According to SOGGA, NaBeP(11-20) surface (P6_3/mmc, no. 194) (3.7 Å slab) has a calculated energy gap of 1.89 eV. At the PBEsol level, the (101) surface of Ta3IrRh2 (P4/mmm) (5.5 Å film) shows a calculated energy gap of 0.00 eV.